DFT results

We ran ωB97M-V/SMD//B3LYP-D4 on the intermediate in the aqueous cleavage of the Si-O bond of Si(OH)2-O in the ring Si(OH)2O(SiH2O) (a cluster model of strained SiO2) by water (helped by NH3) (3 further explicit waters, etchant at 1 mol/L, associative path; at this point: adduct) and found that its Wiberg bond order (WBO) of the silicon–oxygen bond to the leaving group is 0.37, its IAO charge on the central Si atom is 1.85 e and its IAO charge on the leaving O is -1.05 e.
When the first transition state (TS1) in the aqueous reaction of F⁻ with SiF3-OSi(OH)3 (SiO2 model cluster, Si-O scission) (4 further explicit waters, etchant at 1 mol/L, associative path; at this point: Si-F forms) is calculated with ωB97M-V/SMD//B3LYP-D4, the Wiberg bond order (WBO) of the silicon–oxygen bond to the leaving group is 0.80, the IAO charge on the central Si atom is 2.11 e, the IAO charge on the leaving O is -1.02 e and the Wiberg bond index of the forming Si–F bond is 0.09.